Calculated properties

1. an O vacancy with added N near the interface of amorphous HfO2 on amorphous InGaZn4O7, 1.8 Å into the amorphous InGaZn4O7 from interface 1: r2SCAN (remark: one site in one model; one charge is only metastable; the glass itself may hold the carrier; includes a wider rearrangement of the stack; the same calculation in HSE06 missed its lab check) +3/+2 trap level above the valence band edge of amorphous InGaZn$_4$O$_7$ 1.39 eV